rutile HfO2 (P42/mnm) (+3% biaxial strain in the (001) plane, other dimensions held) was studied in LDA, where its energy relative to the unstrained cell equals 32.78 meV/atom and its mean in-plane stress, positive in tension equals 13.46 GPa.
Ni4In3Al3 (P2/m) (+2.4% uniaxial strain along [100]) was studied in GGA-PBE, where its lattice constant a equals 5.296 Å, its lattice constant b equals 4.175 Å, its lattice constant c equals 7.351 Å, its density equals 6.746 g/cm³, its mean distance to the nearest neighbour equals 2.488 Å and its shortest distance from Ni to its first shell of neighbours equals 2.406 Å.
Within GGA-PBE, Co₄GeSi₃ (R3) (+2% uniaxial strain along [1-100]) is found to have a lattice constant c of 7.778 Å, a density of 7.133 g/cm³, a mean distance to the nearest neighbour of 2.336 Å, a shortest distance from Si to its first shell of neighbours of 2.321 Å, a longest distance from Si to its first shell of neighbours of 2.834 Å and a mean transverse strain of -0.541 %.
MnRu3 (P4/mmm) was studied in r²SCAN (remark: doubtful), where its density of states within about 0.4 eV of the Fermi level equals 0.887 states/eV per atom and its largest spin moment on one atom equals 3.297 μB.